Computed values

When Lu$_3$TaO$_7$ (P-1, #2) is calculated with DFT-r2SCAN, the formation energy is -3.67 eV/atom.
When LiAlB$_{14}$ (Imma, #74) is calculated with DFT-r2SCAN, the formation energy is -0.19 eV/atom.
We ran r2SCAN+U on Ca$_3$AcTi$_4$O$_{12}$ (Pm, #6) and found that its formation energy is -3.48 eV/atom.
We ran r2SCAN+rVV10 on LiCrP2S7 (C2) and found that its formation energy is -0.60 eV/atom.
When silicon(IV) oxide (C2/m, #12) is calculated with DFT-r2SCAN, the formation energy is -3.00 eV/atom. Experimentally, SiO2 (phase not stated) has a formation enthalpy of -217.7 kcal/mol (298 K, crystalline).
When BaBiF$_7$ (Pa-3, #205) is calculated with DFT-r2SCAN, the formation energy is -2.83 eV/atom.
When Sr2Cu3Ga2 (C2/m) is calculated with DFT-r2SCAN, the formation energy is -0.22 eV/atom.
When CmPtAs (P-6m2, #187) is calculated with DFT-r2SCAN, the formation energy is -1.27 eV/atom.